First-principles data

At the r2SCAN+rVV10, from the Fermi surface level, KCu4S3 (space group Cmcm) shows an average plasma frequency of 2.21 eV.
At the HSE06 level, RbB2F7 (space group P1) shows a theoretical minimum vertical gap between the valence and conduction bands of 10.43 eV.